## GaSc₂N₃ (I4/mmm), uniaxial strain ∥ [001]: -3%
PBEsol results
electron effective mass: 0.25 m_e

## InBr (Cmcm), constrained to the InI lattice
PBEsol results
electron effective mass: 0.25 m_e

## zinc-blende ZnO, uniaxial strain ∥ [110]: +2.4%
LDA results
electron effective mass: 0.12 m_e
lab value: unstrained ZnO (phase not stated): electron mass 0.24 m_e (single crystal, bare mass, above LO phonon frequency, Faraday effect)

## wurtzite AlN (P6₃mc), uniaxial strain ∥ [11-20]: +2%
mBJ results
electron effective mass: 0.34 m_e

## NaCl-type BaS, +1.5% equibiaxial strain in (111)
PBEsol results
electron effective mass: 0.43 m_e

## Na3As-type Na₃Sb, +2% equibiaxial strain in (0001), other strain components zero
r2SCAN results
electron effective mass: 0.11 m_e

## AlInN₂ (R-3m)
LDA (VWN) results
electron effective mass: 0.33 m_e

## HgF₂ (Fm-3m)
PBE results
electron effective mass: 0.27 m_e

## ZnTe (F-43m), +1% biaxial strain in the (001) plane
LDA results
electron effective mass: 0.08 m_e
lab value: unstrained ZnTe (F-43m): electron mass 0.12 m_e (average weighted mass)

## Al3P2Sb (I-4m2), +1.6% biaxial strain in the (001) plane
RPBE results
electron effective mass: 0.37 m_e

## CsCl-type CsBr, 4 GPa
PBE results
electron effective mass: 0.50 m_e

## wurtzite SiGe, -1.6% equibiaxial strain in (0001)
GLLB-SC results
electron effective mass: 0.27 m_e

## AuAgS (Cmcm)
PBEsol results
electron effective mass: 0.11 m_e

## half-Heusler NiScSb, +0.5% equibiaxial strain in (111)
AM05 results
electron effective mass: 0.86 m_e

## 2H-GaAgO₂
PBEsol results
electron effective mass: 0.33 m_e

## VFeP (F-43m)
LDA results
remark: doubtful: the gap is so narrow that the bands may be inverted
electron effective mass: 0.42 m_e

## hexagonal La₂O₂S, +3% equibiaxial strain in (0001)
PBEsol results
electron effective mass: 0.95 m_e

## CuAu-ordered AlGaN₂
MS2 results
electron effective mass: 0.24 m_e

## PbCd₂S₃ (I-4m2)
PBEsol results
electron effective mass: 0.29 m_e

## ZnMgO₂ (P-4m2), +1.6% equibiaxial strain in (100), other strain components zero
PBE results
electron effective mass: 0.25 m_e

## magnesite (MgCO₃), +0.5% equibiaxial strain in (0001)
PBE+D4 results
electron effective mass: 1.15 m_e

## SrAlGeH (P3m1), +1% biaxial strain in the (0001) plane
PBE results
electron effective mass: 0.22 m_e

## GaInScN₃ (P3m1)
PBE results
electron effective mass: 0.38 m_e

## GaSrSiH (P3m1), -1% equibiaxial strain in (0001)
PBE+D3(BJ) results
electron effective mass: 0.29 m_e

## zinc-blende BeS (F-43m)
PBE results
electron effective mass: 0.37 m_e

## antifluorite Rb₂Se (Fm-3m), 0.5 GPa
PBEsol results
electron effective mass: 0.31 m_e

## cuprite Cu₂O, -0.5% equibiaxial strain in (001)
LDA (VWN) results
electron effective mass: 0.95 m_e
lab value: unstrained Cu2O (cuprite, Pn-3m): electron mass 0.99 m_e (polaron mass, uncorrected)

## ScCl₃ (Pm-3m)
MS2 results
remark: doubtful
electron effective mass: 0.85 m_e

## β-SiC, 10 GPa
PW91 results
electron effective mass: 0.28 m_e
lab value: SiC (zincblende, F-43m) at ambient pressure: electron mass 0.31 m_e

## Zn₂HgS₃ (I-4m2)
PBEsol results
electron effective mass: 0.11 m_e

## B1 LiCl, +1.2% equibiaxial strain in (001)
PBE results
electron effective mass: 0.47 m_e

## antiperovskite Ca₃NSb, +1.6% [001] uniaxial strain, lateral dimensions fixed
RPBE results
electron effective mass: 0.18 m_e